GaMe3 adsorbed on bare hexagonal La2O3(0001) (not dissociated, surface concentration 0.83E14 cm-2) was studied in r²SCAN+rVV10 (remark: not checked against measurements), where its adsorption energy, defined as E(adsorbate/surface) − E(surface) − E(free adsorbate) equals -1.85 eV.

Within ωB97M-V//r²SCAN+rVV10, Hf(NEtMe)4 adsorbed on α-cristobalite SiO2(101) with 4.9 single silanols per nm² (not dissociated, surface concentration 0.61E14 cm-2) (remark: the same calculation in r2SCAN+rVV10 missed its lab check; at best metastable, as a reacted form is lower in r2SCAN+rVV10) is found to have an adsorption energy, defined as E(adsorbate/surface) − E(surface) − E(free adsorbate) of -1.09 eV.